Calculated properties

| compound | system | functional | remark | core-level Hf 4f7/2 binding energy (from the vacuum level of the adsorbate-free surface, calibrated to one measured line) [eV] |
|---|---|---|---|---|
| fluorinated monoclinic HfO2(-111) with a surface F density of 18.3 × 10¹⁴ cm⁻² | surface Hf atom (bonded to 4 F and O, and to 2 N of the adsorbate; 0.4 Å above the adsorbate-free surface's top heavy atom) beside intact adsorbed Ta(NMe2)5, surface coverage 0.76 nm⁻² | HSE06 ΔSCF on r²SCAN+rVV10 geometries | its lab check passed, but had no case like this; the surface is metastable, as it has a lower form; its calibration, in a metal, may not carry over; a bond of the surface opens; less sure for a transition metal in a compound | 24.66 |